Computed values

At the PBEsol level, a neutral Ag-on-Ca antisite in Ca2AgGa3Al4 in P-4m2 (30-atom cell, from the pure elements) shows a defect formation energy of 2.48 eV.
At the r2SCAN+SOC level, a neutral tungsten vacancy (V_W) in tetragonal WMo3Ge5Si3 in P4mm (48-atom cell, from the pure elements) (remark: doubtful: it includes the strain energy of another functional's geometry) shows a defect formation energy of 2.84 eV.
At the PBEsol level, neutral nitrogen in an interstitial position (N_i) in tetragonal Pt8Au in I4/mmm (27-atom cell, Pt-rich) shows a defect formation energy of 2.70 eV.
At the HSE06+D3(BJ) level, a neutral sulfur vacancy (V_S) (site 2 of 2) in trigonal Hf3S4Te2 in P-3m1 (36-atom cell, from the pure elements) (remark: doubtful: it includes the strain energy of another functional's geometry) shows a defect formation energy of 5.15 eV.
According to LDA, a neutral arsenic vacancy (V_As) (next to 4 Ga) in monoclinic InGa3N2As2 in Pm (32-atom cell, from the pure elements) (remark: doubtful: it includes the strain energy of another functional's geometry) has a defect formation energy of 1.14 eV.
According to PET-OMat-S (machine-learned potential), a neutral In vacancy (next to 4 P) in In3Al2NP4 in Cm (30-atom cell, from the pure elements) has a defect formation energy of 3.57 eV.
According to PBEsol, a neutral Sr vacancy in SrCu4As2 in P42/mnm (28-atom cell, from the pure elements) has a defect formation energy of 3.30 eV.
According to SevenNet-l3i5 (machine-learned potential), a neutral potassium interstitial (K_i) in orthorhombic CsK2CdF5 in Immm (36-atom cell, from the pure elements) has a defect formation energy of -1.32 eV.